First-principles data

According to PBE, Ga2O2Se (No. 139) has a lowest optical phonon at the zone centre (negative if imaginary) of -102.3 cm⁻¹. At the PBEsol level, KS (No. 189) shows a lowest optical phonon at the zone centre (negative if imaginary) of 81.54 cm⁻¹, a mean electronic relative permittivity of 3.231 and a long-wavelength refractive index (mean over directions) of 1.798. At the PBE level, BaPbF4 (No. 166) (remark: doubtful) shows a lowest optical phonon at the zone centre (negative if imaginary) of 19.37 cm⁻¹. According to SevenNet-0 (machine-learned potential), RuPdGe (No. 129) has a lowest optical phonon at the zone centre (negative if imaginary) of 44.03 cm⁻¹.